Simulation summary

tetragonal SrMoO4 in I4_1/amd, No. 141
functional: PET-MAD-S 1.6 (machine-learned potential)
G_H: 23.13 GPa
Hill-averaged Young's modulus: 62.17 GPa
single-crystal elastic constant C11: 125.2 GPa
single-crystal elastic constant C12: 26.59 GPa
single-crystal elastic constant C13: 36.31 GPa
single-crystal elastic constant C33: 152.0 GPa
experiment: SrMoO4 (I41/a): shear modulus = 33 GPa, Young's modulus = 87 GPa

rhombohedral Ca3SeO6 in R-3, No. 148
functional: DFT-PBEsol
K_0: 120 GPa

Ba2Pt3AgSn4 in P-4m2
functional: DFT-HSE06
average volume per atom: 24.6 Å³/atom

orthorhombic RuNi6Pd2 in Immm, No. 71
functional: DFT-r2SCAN
remark: doubtful
formation enthalpy: 0.06 eV atom⁻¹

CoCrS2Br2, freestanding sheet, uniaxial ε = +2% along the shortest lattice translation
functional: DFT-PBEsol
in-plane transverse strain: -0.176 %

tetragonal FePt4Co4 in I4/mmm, No. 139
functional: DFT-PBEsol
formation enthalpy: -0.10 eV atom⁻¹

tetragonal CaAuCdGe2 in I-4m2, No. 119
functional: MACE-MPA-0 (machine-learned potential)
formation enthalpy: -0.36 eV atom⁻¹

monoclinic BaPd2S4 in P2_1/m, No. 11
functional: DFT-PBEsol
reciprocal of the direction-averaged inverse hole effective mass: 1.166 mₑ